Simulation summary

r2SCAN+rVV10 predicts that trigonal Sb$_{4}$AsTe$_{7}$ (P$\bar{3}$m1) has a total DOS at the Fermi energy calculated with SOC of 0.38 per eV per atom. r2SCAN+rVV10 gives triclinic C$_{11}$H$_{9}$CuN$_{2}$O$_{6}$P (P$\bar{1}$) a mean Bader atomic volume of nitrogen of 12.4 Å^3, a mean Bader atomic volume of hydrogen of 4.9 Å^3, a mean Bader atomic volume of copper of 10.9 Å^3, a mean Bader atomic volume of carbon of 9.5 Å^3, a mean Bader atomic volume of phosphorus of 2.8 Å^3 and a mean Bader atomic volume of oxygen of 16.6 Å^3.